Simulation summary

| compound | space group | system | theory | remark | result | experiment |
|---|---|---|---|---|---|---|
| hexagonal BaLa2V5 | P63/mmc | - | PBE | - | magnetic moment 0.00 μB per atom | - |
| cubic Laves phase Cu2Mg | - | - | r²SCAN | - | density of states within about 0.2 eV of the Fermi level 0.398 states/eV per atom | - |
| hexagonal CCa2Sb2Y2 | P-6m2 | - | PET-MAD-S 1.6 (machine-learned potential) | - | elastic constant C44 33.87 GPa | - |
| cubic AgCl (silver monochloride) | F-43m | uniaxial strain ε = +2% along [110] | WC | - | calculated band gap 1.14 eV | unstrained AgCl (Fm-3m): band gap 3.2 eV (298 K) |
| rhombohedral ordered In0.5Ga0.5Se | R3m | +4.5% uniaxial deformation along [1-100], cell otherwise fixed | r2SCAN+D3(BJ) | - | lowest optical phonon at the zone centre (negative if imaginary) 46.74 cm⁻¹ | - |
| ZrNbN2 | Imma | +1% uniaxial strain along [100] | PET-OMat-S (machine-learned potential) | - | energy relative to the unstrained cell 0.776 meV/atom; uniaxial stress, positive in tension 2.193 GPa | - |
| BrClN2Zr2 | - | sheet | PBE | doubtful | electron affinity 4.89 eV | - |
| tetragonal MoS5V | I4mm | - | revPBE | doubtful: it includes the strain energy of another functional's geometry | formation energy -0.19 eV per atom | - |
| tetragonal KNbO8Rb2 | I-42m | - | HSE06@PBE | - | calculated band gap 5.18 eV | - |
| GaAlSb2 | P-4m2 | - | vdW-DF-cx | doubtful: it includes the strain energy of another functional's geometry | formation energy -0.10 eV per atom | - |
| Y2Ni12As7 | P-6 | -1% biaxial strain in the (0001) plane | PET-OMat-S (machine-learned potential) | - | energy relative to the unstrained cell 2.056 meV/atom; mean in-plane stress, positive in tension -2.423 GPa | - |
| triclinic AlGa2InN6Y2 | P1 | +1.6% biaxial strain parallel to (001) | PBE | - | calculated band gap 1.95 eV | - |